We ran DFT-HSE06 on CdMg2Zn2O5 (C2) (remark: doubtful: it includes the strain energy of another functional's geometry) and found that its CdZn4O5–CdMg4O5 mixing energy (I-4 endmembers as reference) is -5.866 meV per atom.